DFT results

Q³ α-cristobalite SiO$_{2}$(101) surface (4.9 SiOH nm⁻²), band of the rock of CH3 bonded to N (the 3rd highest in wavenumber of 3 such; 2 modes per cell) at the reacting site before the step O-Hf(C5H5)(NMe2)(OH)* + H2O → O-Hf(C5H5)(OH)2* + HNMe2 (earlier: HfCp(NMe2)3 binds at O-H and loses NMe2 as HNMe2, then H2O replaces the grafted group's NMe2 with OH, releasing HNMe2), 1.6 nm² cell
functional: rev-vdW-DF2
remark: such values missed their lab check in r2SCAN+rVV10
harmonic wavenumber (intensity-weighted mean): 1046 cm-1

otherwise H-covered Si(110), band of the bend of SiH bonded to three Si (4 modes per cell) at the reacting site after the step SiH3CH3(g) → SiH3* + CH3* (at two bonded surface atoms (bare Si and bare Si)), 1.3 nm² cell
functional: rev-vdW-DF2
remark: the product may have lower forms
harmonic wavenumber (intensity-weighted mean): 607 cm-1